mBEEF gives Al2PAs (Pmc21) (+1% uniaxial strain along [100]) a strain energy of 0.911 meV/atom and a uniaxial stress (+ tensile, − compressive) of 1.318 GPa. r²SCAN gives SrMgSe2 (R-3m) (ε_biax = +1.5% in the (0001) plane, all other strains zero) a strain energy of 4.181 meV/atom and an average in-plane stress (tensile positive) of 1.787 GPa. GGA-PBEsol gives Mg6ZnO7 (I4/mmm) (ε_biax = +2.4% in the (110) plane, all other strains zero) a strain energy of 11.56 meV/atom and an average in-plane stress (tensile positive) of 8.067 GPa. r²SCAN predicts that InGa2Al3As4Sb2 (Cm) (uniaxially strained by +3% along [100], zero transverse strain) has a strain energy of 8.327 meV/atom and a uniaxial stress (+ tensile, − compressive) of 3.368 GPa. r²SCAN predicts that CuBiOTe (P4/nmm) (+1.5% uniaxial strain along [100]) has a strain energy of 1.441 meV/atom and a uniaxial stress (+ tensile, − compressive) of 1.518 GPa. PET-MAD-S 1.6 (machine-learned potential) gives Al4NPAs2 (P-42m) (ε_biax = -1% in the (001) plane) a strain energy of 1.779 meV/atom and an average in-plane stress (tensile positive) of -1.564 GPa. MEAM (force field) predicts that rock-salt AlN (ε_biax = -1.5% in the (111) plane) has a strain energy of 8.988 meV/atom and an average in-plane stress (tensile positive) of -11.66 GPa. PET-OMat-S (machine-learned potential) gives Li4SrSb2 (R-3m) (+4.5% shear strain between [1-100] and [0001]) a strain energy of 2.723 meV/atom and a σ_shear of 0.807 GPa.